DFT-PBEsol predicts that ordered As-for-P substitution (1 per 8 P sites) in indium phosphide (InP) (F-43m) (cell formula In8P7As, SG F-43m, charge 0, tensile axis [111], other σij = 0) (remark: not checked against measurements; earlier instabilities weren't tested) has an ideal strength in tension (first peak of the true stress vs. strain curve) of 12.2 GPa, a nominal tensile strain at the stress maximum of 17.5 % and an ideal tensile strength change (σ_alloy − σ_host)/σ_host of -3.0 %.
RPBE//r2SCAN+rVV10 gives the reaction La-O-H* + SiH3(NiPr2) → La-O-SiH3* + HNiPr2 (next cycle's ligand exchange; following O-H* + LaCp3 → O-La(C5H5)2* + CpH and then O-La(C5H5)2* + H2O → O-La(C5H5)(OH)* + CpH and then O-La(C5H5)(OH)* + H2O → O-La(OH)2* + CpH; the grafted La is bonded to two O and two OH of the surface) on α-cristobalite SiO2(101) at a hydroxyl coverage of 4.9 nm⁻² (one OH per silanol Si) (simulation cell of area 1.63 nm²) (remark: r2SCAN+rVV10 missed its lab check on barriers; the reference surface relaxed to a lower form; the saddle may be that of another motion; the starting fragment isn't quite the equation's) an activation barrier (largest energy increase from a minimum to a saddle) of 0.21 eV, a TS energy relative to isolated reactants of 0.29 eV, a transition-state energy relative to the adsorbed products of 0.54 eV and a maximum rise in energy from any state to a later one on the full reaction and desorption profile of 0.29 eV.